Calculated properties

molybdenum monoboride (MoB) (I41/amd, no. 141) by LDA → density of states within about 0.4 eV of the Fermi level 0.337 states/eV per atom
Ni1 Pt1 (P-6m2, no. 187), (11-20) surface, film 6.8 angstroms in thickness by PBE → surface energy 1.83 J/m²